KHg2-type Al2Sr
functional: r2SCAN meta-GGA
temperature coefficient of resistance (TCR) at 300 K: 0.38 % per K
resistivity ρ at T = 77 K: 3.5 μΩ·cm
lowest 8 nm nanowire resistivity among the three axes at 300 K: 41 μΩ·cm
current-weighted MFP at 300 K: 22 nm
transport relaxation time τtr (Drude model, 300 K): 31 fs
κel at 300 K from the Wiedemann–Franz relation: 27 W/(m K)